Q: What does harmonic transition-state theory on r2SCAN+rVV10//rev-vdW-DF2 give for the reaction Rh(acac)(cod)* → Rh(cyclo[CH2CH2CHCHCH2CHCHCH])(acac)* + H* on Rh(111) precovered with 5.1 O per nm² (1.57 nm² cell, acac: acetylacetonate, cod: 1,5-cyclooctadiene) (remark: the same calculation in rev-vdW-DF2 missed its lab check on clean surfaces' barriers; the slab's lower magnetic state isn't used; may be too fast, as any rise to the separated fragments isn't counted)?
A: The log10 of the rate constant of the forward reaction in s⁻¹ at 200 °C is 5.2, the log10 of the rate constant of the forward reaction in s⁻¹ at 300 °C is 6.5 and the log10 of the rate constant of the forward reaction in s⁻¹ at 400 °C is 7.4.

Task: estimate the HSE06 ΔSCF on r2SCAN+rVV10 geometries result for a C atom (bonded to 2 O, and to O and Hf of the surface) of intact adsorbed CO2 on bare (001) surface of monoclinic HfO<sub>2</sub> (surface coverage 0.95 nm⁻²) (remark: its lab check passed, but had no case like this; the surface is metastable, as it has a lower form; less sure, as electrons probably drifted into a level that the hole pulls down).
Answer: binding energy E<sub>b</sub> of the carbon 1s level with respect to the vacuum level of the surface without adsorbates (calibrated to one measured line) 296.18 eV

Task: estimate the rev-vdW-DF2 result for ZrSSe over PtSe<sub>2</sub> (Se, Zr and S planes from the bottom up) under AbC AcB-to-AbC BaC sliding (stacking listed bottom to top, anions in uppercase, layers strained to a common in-plane lattice constant) (remark: not checked against measurements).
Answer: lattice parameter 3.713 Å, change in the potential step ΔV = V(vacuum above) − V(vacuum below) -162.7 mV and 2D ferroelectric polarization (half the magnitude of the out-of-plane dipole change per area on switching) 0.720 pC/m

Q: What does ωB97M-V//r2SCAN+rVV10 give for the reaction Ni* + 2 F* + pyridine(g) → Ni vacancy + NiF2(py)(g) (py = pyridine) at a top Ni atom (originally bonded to 5 F) on NiF<sub>2</sub> (110) surface (cell area 1.20 nm²) (remark: not checked against measurements)?
A: The overall reaction energy per atom removed is 4.14 eV.

Q: What does r2SCAN give for an In atom (bonded to 6 O; 3.55 Å from the defect) at an O vacancy with one H 2.4 Å away (charge -1; as H on metal; the missing O was bonded to 1 In and 2 Zn; the metals nearest to the vacant site are Zn at 1.5 Å, Zn at 1.6 Å, In at 2.4 Å, Zn at 2.8 Å and Zn at 2.9 Å) in amorphous oxide with a metal composition of In:Ga:Zn = 5:1:6 (remark: such values missed their lab check, which had only other elements; a learned potential made the glass; it may ionize in a larger cell; metals trap two of the electrons, and in HSE06 such forms are almost never as stable as charge +1)?
A: The ¹¹⁵In C_Q is -124 MHz and the EFG asymmetry parameter η is 0.49.

Task: estimate the LDA result for Si/Sn co-doped tetragonal ZrO<sub>2</sub> (P42/nmc) with 3.12% Si and 3.12% Sn on the cation sites (unstressed, disorder represented by a single Zr<sub>30</sub>SiSnO<sub>64</sub> quasirandom cell) (remark: not checked against measurements).
Answer: average high-frequency dielectric constant ε<sub>∞</sub> 5.52

Task: estimate the CCSD(T)//ωB97X-D3(BJ) result for the gas-phase conversion of ZrCl<sub>4</sub> to Zr(CH<sub>3</sub>S)Cl<sub>3</sub> via protonolysis by CH<sub>3</sub>SH with release of HCl (remark: the same calculation in ωB97M-V missed its lab check on transition metals' reaction enthalpies).
Answer: enthalpy change from reactants to products at 298 K 56.8 kJ mol⁻¹

Q: What does PBEsol ΔSCF on r2SCAN+rVV10 geometries give for an O atom (in a molecule with no bond to the surface; bonded to C) of intact adsorbed benzaldehyde on Ru(0001) with 1 ML of H in fcc sites (surface coverage 0.99 nm⁻²) (remark: its lab check passed, but had no case like this; a charge-transfer final state, so the main line may lie higher)?
A: The O 1s core-level binding energy relative to E<sub>F</sub> (calibrated against one experimental peak) is 530.61 eV.